When WSnS2TeSe (space group No. 156) is calculated with rVV10 (remark: doubtful: the cell and its end members may not have kept one structure), the energy of mixing from SnWS2Se2 and SnWS2Te2 in the P3m1 structure is 49.66 meV/atom. When ordered SnWS2Te1.5Se0.5 (space group No. 156) is calculated with r²SCAN (remark: doubtful: it includes the strain energy of another functional's geometry), the energy of mixing from SnWS2Se2 and SnWS2Te2 in the P3m1 structure is 20.04 meV/atom.